In-Zn-O in the amorphous phase (In:Zn at. ratio 1:5), O atom (bonded to 4 Zn; 3.97 Å from the defect) at interstitial H (charge -1; as a hydroxyl; nearest metals Zn at 2.4 Å, Zn at 2.4 Å, Zn at 2.4 Å, Zn at 2.6 Å and Zn at 2.7 Å) by LAK on r2SCAN geometries (remark: such values missed their lab check; a learned potential made the glass; metals trap two of the electrons, and in HSE06 such forms are almost never as stable as charge +1; includes a lasting rearrangement of the glass) => nuclear quadrupole coupling constant C_Q of ¹⁷O 1.11 MHz